Calculated properties

At the LDA level, Zr6FeGa2 in P-62m (remark: doubtful: the average over energy may be far from the value at the Fermi level itself, and can even change the other way) shows a density of states within about 0.4 eV of the Fermi level of 1.111 states/eV per atom. According to rMS-RPBEl, a neutral zirconium-on-niobium antisite (Zr_Nb) in hexagonal Zr₃Nb₂Ge₃ in P6₃/mcm (32 atoms/cell) has a density of states within about 0.4 eV of the Fermi level of 0.560 states/eV per atom. At the HSE12s level, Ge substituting for Ga (site 1 of 3) in Ca2Pt3InGa4 in C222 (1 in 12) shows a density of states within about 0.4 eV of the Fermi level of 0.381 states/eV per atom. According to PBEsol, mercury on the aluminum site (Hg_Al) in orthorhombic PtPdAl in Pnma (1 of 8 replaced) has a density of states within about 0.4 eV of the Fermi level of 0.355 states/eV per atom. At the HSE06 level, tantalum on the zirconium site (Ta_Zr) in tetragonal Zr₄PtGa in I422 (1 of 16 replaced) (remark: doubtful: the cells may differ in a second way, such as a distortion that only some of them made, so their differences needn't come from the stated change) shows a density of states within about 0.4 eV of the Fermi level of 0.768 states/eV per atom. According to mBEEF, a neutral titanium vacancy defect (Vac_Ti) (site 3 of 3) in trigonal TaTi₅C₄Si₂ in P3̄m1 (48 atoms/cell) has a density of states within about 0.4 eV of the Fermi level of 0.332 states/eV per atom. According to vdW-DF2, manganese on the cobalt site (Mn_Co) (9-fold site) in orthorhombic Y₆Co₂Zn in Immm (1 of 8 replaced) has a density of states within about 0.4 eV of the Fermi level of 1.072 states/eV per atom, a spin polarisation near the Fermi level of -6.24 %, a net spin moment of the cell of 2.749 μB and a largest spin moment on one atom of 2.807 μB. According to r2SCAN, a neutral barium vacancy defect (Vac_Ba) (next to 3 Rh) in rhombohedral Ba₈Rh₃Ag in R3̄m (24 atoms/cell) has a density of states within about 0.4 eV of the Fermi level of 0.657 states/eV per atom.